DFT results

With HSE, we obtain for Ge substituting for P in Ca4PBr5 (C2/m) (1 in 4) a lattice constant a of 18.41 Å, a b lattice parameter of 4.196 Å, a unit cell dimension c of 8.461 Å, an average nearest-neighbor distance at the 6-coordinate dopant site of 2.941 Å and a change in average atomic volume of 1.236 %.

With r²SCAN, we obtain for AgAu3Hg2O8 (P-1) a harmonic mean of the directional hole effective masses of 2.564 m0 and an energy of mixing ΔE_mix (reference states: Ag2HgO4 and Au2HgO4, both in space group I41/a) of -3.831 meV atom⁻¹.

Calculations on a freestanding sheet of InSbSe3 (#36) (1 layer) with HSE06+D3 yield an average distance from each atom to its closest neighbor of 2.707 Å, a geometric thickness (center to center of the outermost atoms) of 6.895 Å, a lattice constant a of 3.918 Å and a b lattice parameter of 6.867 Å.

Calculations on a neutral Ta vacancy in Hf3TaC2N2 (Cmmm) (32-atom cell) with LDA yield an electronic density of states near the Fermi level (within about 0.4 eV) of 0.206 states/eV per atom.

Calculations on YZnNiGe2(100) (#119) (4.0 Å film) with r2SCAN+rVV10 (remark: doubtful) yield an E_vac − EF of 4.11 eV.

Calculations on V_As (q = 0) in Sc3AsTe3 (#11) (28-atom cell, from the pure elements) with r²SCAN yield a formation enthalpy of 3.96 eV.

Calculations on Sb4AsTe7 (#164) with rVV10 yield an electronic density of states near the Fermi level (within about 0.4 eV) of 0.397 states/eV per atom, a G_VRH of 12.27 GPa, an isotropic Young's modulus in the Voigt–Reuss–Hill (VRH) scheme of 33.18 GPa, a C11 of 56.25 GPa, a C12 of 39.54 GPa and a C13 of 27.15 GPa.

With r2SCAN+SOC, we obtain for Cd substituting for B (4-fold site) in MgB4 (Pnma) (1 in 32) a ΔE_sub of 5.68 eV.